Cd₄TeSe₂S in P4̄2m, no. 111 by PBEsol+D3(BJ) => electron effective mass 0.06 m_0
LaScO₃ in P2₁/m, no. 11 by RPBE => electron effective mass 0.85 m_0
Al2AsSb in R3m by PBE => electron effective mass 0.10 m_0
ScGaAl₂O₆ in R3, no. 146 by PBEsol => electron effective mass 0.46 m_0
WMoS₃Se in Cm, no. 8, 2D form, 1 layer by vdW-DF-cx => electron effective mass 0.46 m_0
SnGeSi₆O₁₆ in C2/m, no. 12 by PBEsol => electron effective mass 0.40 m_0
Ga₃AsP₂O₁₂ in C2, no. 5 by PBEsol => electron effective mass 0.57 m_0
In3Ga3Se4Te2 in Cm, sheet, 2 layers by PBE+D3(BJ) => electron effective mass 0.15 m_0
TaNb₃N₄O₄ in Cm, no. 8 by PBEsol (remark: doubtful) => electron effective mass 0.88 m_0
Ag2ZnSiSe4 in I-4 by optB88-vdW => electron effective mass 0.09 m_0
ordered Sc₀.₅In₀.₅N in P3m1, no. 156 by LDA => electron effective mass 0.20 m_0
PbSe in Cmcm, no. 63, 2D form, 4 layers by GLLB-SC (remark: doubtful) => electron effective mass 0.16 m_0
NiO₈ICl in R3, no. 146, 2D form, 1 layer by r²SCAN+rVV10 => electron effective mass 0.66 m_0
GeSb₂SeTe₃ in R3m, no. 160 by rVV10 => electron effective mass 0.13 m_0
Sc₃GaAl₄N₈ in R3̄m, no. 166 by PBE => electron effective mass 0.40 m_0
InGaAl2O6 in Cm by LDA => electron effective mass 0.30 m_0
SnGeSi₂O₈ in C2, no. 5 by LDA => electron effective mass 0.54 m_0
MgSn₃O₄ in Amm2, no. 38 by RPBE+D3 => electron effective mass 0.31 m_0
As₂Se₃ in C2/m, no. 12, 2D form, 2 layers by GLLB-SC => electron effective mass 0.13 m_0
Hf3Si3N8 in Imm2 by PBEsol => electron effective mass 0.48 m_0
Sc3Al2N5 in I4/mmm by r²SCAN => electron effective mass 0.26 m_0
YAl₃PN₃ in Cm, no. 8 by PBEsol => electron effective mass 0.34 m_0
CdI2-type MgI₂, 2D form, 4 layers by r²SCAN+D3(BJ) (remark: doubtful: the result may have an error that comes from the set-up or the analysis) => electron effective mass 0.40 m_0
Zn₄ZrSnSiGeN₈ in P1, no. 1 by PBE => electron effective mass 0.25 m_0
Sn₂SiGeS₄Se₄ in C2, no. 5 by PBEsol+D3(BJ) => electron effective mass 0.28 m_0
In2Te5 in I4/m by WC => electron effective mass 0.30 m_0
antifluorite Rb2S in Fm-3m by PBEsol => electron effective mass 0.33 m_0
2H-WTe₂ by LDA (VWN) => electron effective mass 0.42 m_0
MgBiSbO6 in P42nm by LDA (remark: doubtful: the gap is so narrow that the bands may be inverted) => electron effective mass 0.20 m_0
Hf₂Sn₂S₃Se₅ in Cm, no. 8 by r²SCAN+rVV10 => electron effective mass 0.74 m_0
CdHg2Zn5S8 in Pm by PBE+D3(BJ) => electron effective mass 0.14 m_0
Ba2CaPbTi4O12 in I4mm by r²SCAN (remark: doubtful) => electron effective mass 0.69 m_0